Calculated properties

Formula & Space group & Case & Method & Remark & Highest Γ-point phonon frequency [cm^-1] \\
\hline
W$_2$NiAl$_3$ & R-3m, rhombohedral & -3% uniaxial deformation along [0001] & EAM (force field) & doubtful: it relaxed to a cell whose proportions differ from the given one's by over 8%; without LO-TO splitting & 464 \\